DFT results

LiBa4AsSe3 in P63/mmc
functional: mBJ
theoretical minimum direct gap minus fundamental gap with the modified Becke–Johnson potential: 0.29 eV